Computed values

HCl/Si(100) at a coverage of 0.8 HCl per nm² (starting from the clean p(2×2) buckled-dimer surface), recoil ejection of H from the surface, kick along the outward normal to the H atom, which has 1 H-Si bond to the surface and lies 0.49 Å below the highest atom, 1.18 nm² cell at 0 K, one trajectory after a recoil of 3.683 eV
functional: r2SCAN molecular dynamics
kinetic energy of the H along the normal (at 2.14 fs): 2.58 eV
kinetic energy of the H along the normal (at 4.97 fs): 1.16 eV
kinetic energy of the H along the normal (at 9.22 fs): 0.50 eV
kinetic energy of the H along the normal (at 15.28 fs): 0.25 eV